Calculated properties

- C28H30O2S2 [P-1], at 3 GPa: r²SCAN+D3(BJ) longest S–X distance (X = first-shell neighbor) 1.739 Å, relative volume change -13.96 %
- C₈H₆N₂O₂S₄ [P1̄], pressurized to 0.5 GPa: HSE06+D3 longest S–X distance (X = first-shell neighbor) 1.741 Å, relative volume change -4.061 %
- CaMgHg2Zn3S7 [Cm], at 1 GPa: HSE06 longest S–X distance (X = first-shell neighbor) 2.688 Å, relative volume change -1.593 %
- In₂GaS [Cmcm], biaxial ε∥ = -2%, (010) plane: r2SCAN longest S–X distance (X = first-shell neighbor) 2.849 Å, εzz (z normal to the (010) plane) 1.469 %
- In5As3S3 [Pmm2], +3.6% biaxial strain in the (010) plane: HSE06 longest S–X distance (X = first-shell neighbor) 2.598 Å, εzz (z normal to the (010) plane) -1.438 %
- Sn₄S₂OSe₃Te₂ [Pm], biaxial ε∥ = +1.6%, (001) plane: r²SCAN+rVV10 longest S–X distance (X = first-shell neighbor) 2.654 Å, εzz (z normal to the (001) plane) -1.447 %
- HfTaNb₂S₈ [C2/m], biaxial ε∥ = +1%, (100) plane: r²SCAN+D3(BJ) longest S–X distance (X = first-shell neighbor) 2.559 Å, εzz (z normal to the (100) plane) -0.496 %
- bismuthinite (Bi2S3) [Pnma], +3% biaxial strain in the (100) plane: r²SCAN+D3(BJ) longest S–X distance (X = first-shell neighbor) 3.151 Å, εzz (z normal to the (100) plane) -2.596 %
- AgHgSI [Pmma], biaxial ε∥ = +0.8%, (001) plane: r2SCAN longest S–X distance (X = first-shell neighbor) 2.548 Å, εzz (z normal to the (001) plane) -1.157 %
- Li₂CuSbS₄ [Pc], biaxial ε∥ = -1%, (001) plane: r2SCAN longest S–X distance (X = first-shell neighbor) 2.473 Å, εzz (z normal to the (001) plane) 1.007 %
- SO₃ [P2₁/c], uniaxial [001] strain of -1%: r²SCAN+D3(BJ) longest S–X distance (X = first-shell neighbor) 1.401 Å, mean transverse normal strain 0.128 %
- C3H20N4S10 [Fmm2], at 1.5 GPa: r²SCAN+D3(BJ) longest S–X distance (X = first-shell neighbor) 1.721 Å, relative volume change -9.426 %
- In₂S₃ [Cc], uniaxial [010] strain of -3%: HSE06 longest S–X distance (X = first-shell neighbor) 2.740 Å, mean transverse normal strain 1.326 %
- Te₂O₂SeS [Pm], biaxial ε∥ = +1%, (001) plane: HSE06+D3 longest S–X distance (X = first-shell neighbor) 2.494 Å
- As₄SO₇ [P1̄], pressurized to 1.5 GPa: r²SCAN+D3(BJ) longest S–X distance (X = first-shell neighbor) 2.019 Å, relative volume change -7.800 %
- Ba₂ZnS₃ [Pnma], biaxial ε∥ = +0.8%, (001) plane: HSE06 longest S–X distance (X = first-shell neighbor) 2.467 Å, εzz (z normal to the (001) plane) -0.589 %
- Ti2NbMoS8 [Pmm2], -1% uniaxial strain along [100]: r²SCAN+rVV10 longest S–X distance (X = first-shell neighbor) 2.483 Å, mean transverse normal strain 0.235 %
- Ir₂Sn₂SeS [Pc], biaxial ε∥ = +1.2%, (010) plane: HSE06 longest S–X distance (X = first-shell neighbor) 2.679 Å, εzz (z normal to the (010) plane) -0.654 %
- In2GeS [Pmn21], at 3 GPa: r2SCAN longest S–X distance (X = first-shell neighbor) 2.643 Å, relative volume change -5.525 %
- Y₃InS₆ [Cmc2₁], uniaxial [100] strain of -0.75%: HSE06 longest S–X distance (X = first-shell neighbor) 2.912 Å, mean transverse normal strain 0.175 %
- K₂MnS₂ [Ibam], uniaxial [100] strain of +1.5%: r2SCAN longest S–X distance (X = first-shell neighbor) 2.442 Å, mean transverse normal strain -0.497 %
- CuS₂C₂O₆F₆ [P1̄], uniaxial [010] strain of -1.5%: r²SCAN+D3(BJ) longest S–X distance (X = first-shell neighbor) 1.461 Å, mean transverse normal strain 0.284 %
- ZrTeS₂ [Pm], biaxial ε∥ = +2%, (001) plane: r²SCAN+D3(BJ) longest S–X distance (X = first-shell neighbor) 3.236 Å, εzz (z normal to the (001) plane) -1.448 %
- NbSTe [Cm], pressurized to 6 GPa: r²SCAN+rVV10 longest S–X distance (X = first-shell neighbor) 2.512 Å, relative volume change -10.74 %